{"formula": "β-Si3N4(0001) surface with 6.0 NH2/nm² and 6.0 NH/nm²", "case": "reaction B-N-H* + AlMe3 → B-N-AlMe2* + CH4 (next cycle's ligand exchange; following N-H* + BCl3 → N-BCl2* + HCl and then N-BCl2* + NH3 → N-BCl(NH2)* + HCl and then N-BCl(NH2)* + NH3 → N-B(NH2)2* + HCl; the grafted B is bonded to one NH of the surface), 1.50 nm² surface cell", "xc": "transition-state theory on rev-vdW-DF2//r²SCAN+rVV10", "remark": "r2SCAN+rVV10 missed its lab check on barriers", "log10 of the gas-surface reaction rate per available site (s⁻¹) at a reactant partial pressure of 1 Torr and 200 °C": 0.8, "log10 of the gas-surface reaction rate per available site (s⁻¹) at a reactant partial pressure of 1 Torr and 300 °C": 0.5, "log10 of the gas-surface reaction rate per available site (s⁻¹) at a reactant partial pressure of 1 Torr and 400 °C": 0.3, "log_10 k(100 °C) for barrier crossing by the adsorbed reactant (k in s⁻¹)": -1.5, "log_10 k(200 °C) for barrier crossing by the adsorbed reactant (k in s⁻¹)": 1.6, "log_10 k(300 °C) for barrier crossing by the adsorbed reactant (k in s⁻¹)": 3.6}